[r2SCAN meta-GGA] Nb₂W₂C₃ in I4/mmm: elastic constant C33 = 549.5 GPa, elastic constant C44 = 135.1 GPa, Poisson's ratio (Hill average) = 0.262, longitudinal speed of sound in a polycrystal = 6.664 km/s, transverse speed of sound in a polycrystal = 3.786 km/s, elastic Debye temperature = 547.7 K
[DFT (PBEsol)] delta-Pd₂Al₃ in P3̄m1: elastic constant C33 = 270.2 GPa, elastic constant C44 = 71.09 GPa, Poisson's ratio (Hill average) = 0.283, longitudinal speed of sound in a polycrystal = 6.188 km/s, transverse speed of sound in a polycrystal = 3.404 km/s, elastic Debye temperature = 450.4 K
[DFT (PBEsol)] CdBeSeTe in P3m1: elastic constant C33 = 124.1 GPa, elastic constant C44 = 19.13 GPa, Poisson's ratio (Hill average) = 0.321, longitudinal speed of sound in a polycrystal = 3.765 km/s, transverse speed of sound in a polycrystal = 1.933 km/s, elastic Debye temperature = 220.5 K
[DFT (PBEsol)] BeZnSeTe in R3m, +3% uniaxial strain along [0001]: elastic constant C33 = 119.1 GPa, elastic constant C44 = 28.56 GPa, energy relative to the unstrained cell = 6.523 meV/atom, uniaxial stress, positive in tension = 3.363 GPa, Poisson's ratio (Hill average) = 0.255, longitudinal speed of sound in a polycrystal = 4.478 km/s
[DFT-LDA] CdZnSSe in P3m1, on the lattice of HgZnSSe: elastic constant C33 = 126.4 GPa, elastic constant C44 = 20.16 GPa, Poisson's ratio (Hill average) = 0.331, longitudinal speed of sound in a polycrystal = 4.217 km/s, transverse speed of sound in a polycrystal = 2.122 km/s, elastic Debye temperature = 249.6 K
[DFT (PBEsol)] Ni3PdIn2 in P-6m2: elastic constant C33 = 233.1 GPa, elastic constant C44 = 37.64 GPa, Drude plasma energy (mean over directions) = 3.668 eV, Drude plasma energy (in the basal plane) = 3.894 eV, Drude plasma energy (along c) = 3.168 eV, resistivity times mean free path, ρλ (mean over directions) = 11.65 10⁻¹⁶ Ω m²
[DFT (PBEsol)] ScInN₂ in P3m1, -1% biaxial strain in the (0001) plane: elastic constant C33 = 181.9 GPa, elastic constant C44 = 44.15 GPa, energy relative to the unstrained cell = 2.014 meV/atom, mean in-plane stress, positive in tension = -2.202 GPa, Poisson's ratio (Hill average) = 0.355, longitudinal speed of sound in a polycrystal = 6.282 km/s
[DFT (PBEsol)] NbMo₅Pt₂ in P4̄m2: elastic constant C33 = 485.1 GPa, elastic constant C44 = 61.45 GPa, Poisson's ratio (Hill average) = 0.344, longitudinal speed of sound in a polycrystal = 5.591 km/s, transverse speed of sound in a polycrystal = 2.725 km/s, elastic Debye temperature = 365.6 K
[DFT (PBEsol)] Li₃Ga₂ in R3̄m: elastic constant C33 = 94.01 GPa, elastic constant C44 = 31.39 GPa, Poisson's ratio (Hill average) = 0.160, longitudinal speed of sound in a polycrystal = 4.978 km/s, transverse speed of sound in a polycrystal = 3.167 km/s, elastic Debye temperature = 423.8 K
[DFT (PBEsol)] wurtzite ZnO in P63mc, at 4 GPa: elastic constant C33 = 229.3 GPa, elastic constant C44 = 32.32 GPa, Poisson's ratio (Hill average) = 0.398, longitudinal speed of sound in a polycrystal = 6.016 km/s, transverse speed of sound in a polycrystal = 2.476 km/s, elastic Debye temperature = 369.6 K [measured: ZnO (P63mc) at ambient pressure: C44 = 42.47 GPa, Poisson's ratio = 0.34; ZnO (hexagonal, P63mc) at ambient pressure: C33 = 221 GPa (single crystal, 293 K, ultrasonic); ZnO (wurtzite, P63mc) at ambient pressure: Debye temperature = 416 K (calorimetric, low-temperature limit); ZnO (zincite, P63mc) at ambient pressure: longitudinal speed of sound = 6.4 km/s, transverse speed of sound = 2.95 km/s]
[DFT (PBEsol)] Pb₂ZnSe₂Te in I4/mmm: elastic constant C33 = 115.5 GPa, elastic constant C44 = 7.27 GPa, Poisson's ratio (Hill average) = 0.327
[DFT (PBEsol)] tetragonal BaWO₄: elastic constant C33 = 82.92 GPa, elastic constant C44 = 26.86 GPa, Poisson's ratio (Hill average) = 0.323, longitudinal speed of sound in a polycrystal = 3.865 km/s, transverse speed of sound in a polycrystal = 1.975 km/s
[DFT (PBEsol)] ScYGaN₃ in P3m1, on the lattice of ScInGaN3: elastic constant C33 = 435.0 GPa, elastic constant C44 = 101.2 GPa, Poisson's ratio (Hill average) = 0.298, longitudinal speed of sound in a polycrystal = 7.930 km/s, transverse speed of sound in a polycrystal = 4.255 km/s, elastic Debye temperature = 634.8 K
[DFT (PBEsol)] RbN₃ in R3̄m: elastic constant C33 = 39.11 GPa, elastic constant C44 = 2.49 GPa, Poisson's ratio (Hill average) = 0.387, longitudinal speed of sound in a polycrystal = 3.030 km/s, transverse speed of sound in a polycrystal = 1.303 km/s, elastic Debye temperature = 153.9 K
[DFT (PBEsol)] alpha-AlH₃, +0.75% biaxial strain in the (0001) plane: elastic constant C33 = 118.9 GPa, elastic constant C44 = 55.87 GPa, energy relative to the unstrained cell = 0.195 meV/atom, mean in-plane stress, positive in tension = 0.509 GPa, Poisson's ratio (Hill average) = 0.042, longitudinal speed of sound in a polycrystal = 7.911 km/s
[DFT (PBEsol)] ScInAlN₃ in P3m1, +3% uniaxial strain along [0001]: elastic constant C33 = 426.4 GPa, elastic constant C44 = 91.03 GPa, energy relative to the unstrained cell = 11.71 meV/atom, uniaxial stress, positive in tension = 12.02 GPa, Poisson's ratio (Hill average) = 0.251, longitudinal speed of sound in a polycrystal = 7.763 km/s